hexagonal gallium mononitride, defect pair of substitutional As on the N site and substitutional Mn on the Ga site (As_N–Mn_Ga), charge +2, spin 1, about C3v symmetry, nucleus: Ga with 4 N at 1.93 to 2.03 Å, 3.26 Å from the atom with the most spin, mean of 6 alike by r²SCAN on HSE06 geometries -> e²qQ/h for ⁶⁹Ga 25.7 MHz, atomic spin population (Voronoi partitioning) 0.006 electrons